First-principles data

With r2SCAN ΔSCF on r2SCAN+rVV10 geometries, we obtain for a surface Al atom (bonded to 3 O, and to N of the adsorbate; 0.5 Å above the adsorbate-free surface's top heavy atom) beside the adsorbed product of the step Hf(NEtMe)4 → Hf(NEtMe)3* + NEtMe* on pristine (0001) facet of α-phase Al2O3 (adsorbed at a surface density of 0.73 × 10¹⁴ per cm²) (remark: its lab check passed, but had no case like this; the product may have lower forms) a ΔE_B(Al 2p3/2) relative to the substrate line of -1.61 eV, an initial-state contribution to the Al 2p3/2 core-level shift relative to the substrate peak of -1.84 eV and a final-state contribution to the Al 2p3/2 core-level shift relative to the substrate peak of 0.23 eV.